Crystal & Space group & Functional & Result \\
\hline
Sc6IrZn3 & P21/m & r²SCAN & net magnetic moment 0.1 μB per atom \\
KSnVO5 & No. 15 & r²SCAN & computed band gap 2.7 eV \\